We ran r2SCAN+rVV10 on Li₂Ba₂USe₅ (space group C2/m, No. 12) and found that its hole effective mass along the b axis is 0.61 mₑ and its m*h,a is 4.9 mₑ.
We ran DFT (r2SCAN) on Sr2ClF3 (space group P-3m1) and found that its mh* (ab plane) is 5.7 mₑ and its effective mass of holes in the c direction is 1.8 mₑ.
When Rb3KS2 (space group P-4m2) is calculated with r2SCAN+rVV10, the mh* (ab plane) is 6.2 mₑ and the effective mass of holes in the c direction is 3.4 mₑ.
We ran DFT (r2SCAN) on AgRhS2 (space group P63/mmc) and found that its mh* (ab plane) is 2.3 mₑ and its effective mass of holes in the c direction is 0.73 mₑ.
We ran DFT (r2SCAN) on Sc₂(SeO₃)(SeO₄)(TeO₃) (space group P2₁/c, No. 14) and found that its hole effective mass along the b axis is 5.9 mₑ, its hole effective mass at 18° from [101̄] is 9.0 mₑ and its hole effective mass at 17° from [101] is 12 mₑ.
We ran DFT (r2SCAN) on Li₂CdIrF₈ (space group Cmmm, No. 65) and found that its hole effective mass along the b axis is 4.2 mₑ and its m*h,a is 6.8 mₑ.
We ran DFT (r2SCAN) on Na₄Zr₅O₁₂ (space group P3̄m1, No. 164) and found that its mh* (ab plane) is 1.6 mₑ and its effective mass of holes in the c direction is 36 mₑ.
We ran DFT (r2SCAN) on Cu₄O(PO₄)₂ (space group P1̄, No. 2) and found that its hole effective mass at 14° from [101] is 6.9 mₑ, its hole effective mass at 13° from [11̄1̄] is 14 mₑ and its hole effective mass mh* at 21° from [010] is 24 mₑ.
We ran r2SCAN+U on ZrVO₄ (space group P2/c, No. 13) and found that its effective hole mass along a direction tilted 11° from the normal to the b–c plane is 2.3 mₑ, its hole effective mass along the b axis is 6.7 mₑ and its hole effective mass at 11 degrees from the crystallographic c direction is 10 mₑ.
When Ba2AlSbTe5 (space group Cmc21) is calculated with r2SCAN+rVV10, the m*h,a is 0.35 mₑ, the effective mass of holes in the c direction is 0.42 mₑ and the hole effective mass along the b axis is 2.1 mₑ.
We ran r2SCAN+U on NiCr₃O₆ (space group R3, No. 146) and found that its mh* (ab plane) is 17 mₑ and its effective mass of holes in the c direction is 14 mₑ.
We ran r2SCAN+rVV10 on Rb₃Ac₂ScS₆ (space group C2/m, No. 12) and found that its mh* (4° from a) is 1.8 mₑ, its hole effective mass along the b axis is 2.2 mₑ and its hole effective mass mh* at 4° from the (001) normal is 5.8 mₑ.
We ran r2SCAN+rVV10 on SrSnSe₂ (space group Pmc2₁, No. 26) and found that its hole effective mass along the b axis is 0.31 mₑ, its m*h,a is 0.34 mₑ and its effective mass of holes in the c direction is 0.40 mₑ.
When RbCuFe2Cl8 (space group C2/m) is calculated with r2SCAN+U+rVV10, the mh* (3° from a) is 14 mₑ, the hole effective mass along the b axis is 39 mₑ and the hole effective mass mh* at 3° from the (001) normal is 42 mₑ.
When Ag₂CrF₅ (space group Immm, No. 71) is calculated with r2SCAN+U, the m*h,a is 1.9 mₑ, the hole effective mass along the b axis is 5.4 mₑ and the effective mass of holes in the c direction is 20 mₑ.
When NaYPaS₄ (space group Imma, No. 74) is calculated with r2SCAN+rVV10, the hole effective mass along the b axis is 7.3 mₑ.
We ran r2SCAN+U+rVV10 on Cs2VI2Cl4 (space group Immm) and found that its effective mass of holes in the c direction is 0.98 mₑ, its m*h,a is 2.2 mₑ and its hole effective mass along the b axis is 2.3 mₑ.
We ran r2SCAN+U on Sc₂AlCrO₆ (space group R3, No. 146) and found that its mh* (ab plane) is 8.4 mₑ and its effective mass of holes in the c direction is 12 mₑ.
When Ca₃AlN₃ (space group P6₃/m, No. 176) is calculated with DFT (r2SCAN), the mh* (ab plane) is 3.2 mₑ and the effective mass of holes in the c direction is 1.3 mₑ.
When C₁₁H₆ClN₄O₃Re (space group P1̄, No. 2) is calculated with r2SCAN+rVV10, the hole effective mass mh* at 4° from [010] is 45 mₑ.
When LiSiB6 (space group Cmce) is calculated with DFT (r2SCAN), the m*h,a is 0.77 mₑ, the hole effective mass along the b axis is 1.5 mₑ and the effective mass of holes in the c direction is 5.7 mₑ.
We ran DFT (r2SCAN) on MgInGaS₄ (space group I4̄, No. 82) and found that its mh* (ab plane) is 1.1 mₑ and its effective mass of holes in the c direction is 1.5 mₑ.
We ran r2SCAN+rVV10 on Cs₃CaPb₂Cl₉ (space group P3̄m1, No. 164) and found that its mh* (ab plane) is 0.88 mₑ and its effective mass of holes in the c direction is 0.69 mₑ.
When YbAcON (space group Pca2₁, No. 29) is calculated with DFT (r2SCAN), the effective mass of holes in the c direction is 42 mₑ.